Computed values

Cs2S2O5 (P1) / SevenNet-l3i5 (machine-learned potential) / polycrystalline shear modulus in the Voigt-Reuss-Hill approximation: 4.37 GPa / Hill-averaged Young's modulus: 11.65 GPa / frequency of the highest optical mode at Γ in the computed cell: 1072 cm^-1 / ν_H: 0.332 / speed of sound (longitudinal, polycrystalline): 2.403 km/s / aggregate shear-wave velocity V_S: 1.205 km/s